Q: What does r2SCAN+rVV10 with HSE06 band edges give for a hexagonal ScB2(10-11) contact to cubic SiGe(110) (remark: this method failed a lab check: a barrier's change between two metals on one substrate)?
A: The n-type Schottky barrier height is 0.72 eV and the p-type Schottky barrier height is 0.29 eV.

Task: estimate the r2SCAN with HSE06 band edges result for InAlAs2(001) covered by Ta2AlC (remark: this method failed its lab check).
Answer: n-type Schottky barrier height 0.62 eV and p-type Schottky barrier height 0.74 eV

Q: What does r2SCAN+rVV10 give for a film of orthorhombic CaZrO3(100) on cubic FeCo(110) (remark: this method missed its lab check)?
A: The bulk-crystal DC dielectric constant of the film material in the thickness direction is 28.4 and the bulk ε∞ of the film material along the surface normal is 4.32.

Q: What does r2SCAN+rVV10 give for a film of cubic LaMg2(100) on orthorhombic AlGaN2(010) [wurtzite (10-10)]?
A: The shortest distance across the interface is 2.07 Å and the potential step due to the interface dipole is -1.81 eV.

Q: What does r2SCAN give for largely disordered LuW/Al2O3 (remark: a learned potential made the glass; this method failed its lab check)?
A: The effective work function (EWF) is 3.547 eV.

Q: What does r2SCAN+rVV10 with HSE06 band edges give for a rhombohedral Sb(0001) contact to orthorhombic MgTe2O5(010) (remark: this method failed a lab check: a barrier's change between two metals on one substrate)?
A: The n-type Schottky barrier height is 1.39 eV and the p-type Schottky barrier height is 1.88 eV.

Task: estimate the r2SCAN result for interstitial F at the NiSi(101)/Si(111) interface (1.95 x 10^14 cm^-2) (remark: another sort of site lies lower; a lone dopant may differ; an idealized interface; this method failed its lab check).
Answer: electron injection barrier at the contact 0.66 eV and valence-band Schottky barrier 0.12 eV

Task: estimate the r2SCAN+rVV10 result for Pb(111) on top of CuAl2-structured Ta2Si(101).
Answer: interfacial work of separation 1.91 J m⁻², metal–substrate work of adhesion Wa (not exceeding 2σ_metal) 0.93 J m⁻², wetting angle 0 ° and interlayer distance at the interface 2.16 Å

Q: What does dielectric-dependent PBE0 give for amorphous Mg0.6La0.4O1.2 on monolayer MoSe2 (remark: a learned potential made the glass; this method failed its lab check)?
A: The computed band gap of the dielectric is 5.393 eV.

Q: What does r2SCAN+rVV10 give for a film of monoclinic Ta2Te3(20-1) on monoclinic La2Si2O7(001)?
A: The shortest distance across the interface is 2.70 Å and the potential step due to the interface dipole is -0.80 eV.

Q: What does r2SCAN with hybrid band edges give for an Al2Hf2O7/4H-SiC(0001) stack (remark: a learned potential made the glass; this method failed its lab check)?
A: The Ev(4H-SiC) - Ev(Al2Hf2O7) is 2.18 eV and the IPE barrier Φe is 4.54 eV.

Task: estimate the r2SCAN+rVV10 with HSE06 band edges result for orthorhombic BaTiO3(100) with a monoclinic XeF3(010) overlayer.
Answer: Ev(XeF3) - Ev(BaTiO3) -1.37 eV and Ec(XeF3) - Ec(BaTiO3) -0.65 eV